Calculated properties

According to HSE06, ordered ScIn₀.₅Ga₀.₅O₃ (R3, rhombohedral) has a calculated smallest direct gap of 4.897 eV.
According to PBEsol, In₄N₃As (P3m1, trigonal) has a formation energy of 0.07 eV/atom.